Calculated properties

## Ni at the Σ5 (310)[001] symmetric tilt grain boundary in fcc Ag, one solute atom per 1.07 nm²
DFT (r2SCAN) results
remark: not checked against measurements
surface segregation energy from a substitutional site in bulk Ag, solute left at its as-cleaved site (negative if bound): 0.35 eV